First-principles data

crystal  symmetry  case  theory  result
Ga4Ge3O12  C2/m  -  hybrid DFT (HSE06)  calculated minimum direct band gap 3.96 eV; calculated E_gap with SO coupling 3.96 eV; D_calc 5.89 g/cc; E_hull (compound itself excluded from the hull) 12 meV atom⁻¹
NiBi6CsGe4Te18  P-3m1  -  r2SCAN+rVV10  shear modulus 4 GPa; modulus of elasticity in tension 11 GPa
SnPb2Ni3  P-3m1  -  DFT (r2SCAN)  total magnetic moment per atom 0.00 μB per atom
α-BaZrP2O8  C2/m  -  DFT (r2SCAN)  total magnetic moment per atom 0.00 μB per atom
LiBaP  P63/mmc  -  r2SCAN+rVV10  compression modulus 43 GPa
Sc2ZrTlP2S2  P63/mmc  (0001) surface  DFT (r2SCAN)  Ead (intact H2, r2SCAN) -0.06 eV
Al4NiBeO8  R-3m  -  r2SCAN+U  shear modulus 132 GPa; modulus of elasticity in tension 329 GPa
SrB5C2N2H3  Cmc2_1  -  hybrid DFT (HSE06)  calculated minimum direct band gap 2.52 eV; calculated E_gap with SO coupling 2.46 eV; D_calc 2.67 g/cc; E_hull (compound itself excluded from the hull) 71 meV atom⁻¹